Calculated properties

With r2SCAN+rVV10, we obtain for H-covered Al(100) at a coverage of 3.1 H atoms/nm², starting from the clean surface (1.27 nm² surface cell) (remark: from a provisional projection) an arithmetic mean of the H-Al ICOHP over added H atoms bonded to 2 Al of -3.14 eV and a mean ICOBI per H–Al bond, added H with 2 Al neighbours of 0.40.